{"compound": "Ge–InxAl1−xP (x = 0.3125) heterointerface, strained to Ge (110)", "method": "HSE06 with spin–orbit coupling", "remark": "this method failed a lab check: barrier for electrons", "conduction band discontinuity ΔEc (positive if higher in the second layer) [eV]": 0.031}
{"compound": "MgS1−xSex (x = 0.5625)–HgxZn1−xSe (x = 0.3125) heterointerface, strained to InP (001)", "method": "HSE06 with spin–orbit coupling", "conduction band discontinuity ΔEc (positive if higher in the second layer) [eV]": -1.310, "valence band discontinuity ΔEv (positive if higher in the first layer) [eV]": -1.207, "calculated energy gap of the first layer [eV]": 3.729, "calculated energy gap of the second layer [eV]": 1.212}